Calculated properties

With PBEsol ΔSCF on HSE06 geometries, we obtain for an N atom (bonded to 3 Si at 1.69 to 1.78 Å; 4.3 Å from the defect's centre; 1.7 Å into the amorphous Si2N2O from the interface) at an N vacancy (charge +1; 0.7 Å into the amorphous Si2N2O from the interface) in a stack of Si$_2$N$_2$O-covered Si(001) (remark: atoms' shifts narrowly missed their lab check; one small model of the interface; atoms move off their sites) a final-state term in ΔE$_B$(N 1s), taking the interior mean of the defect-free amorphous Si$_2$N$_2$O as zero of -0.20 eV.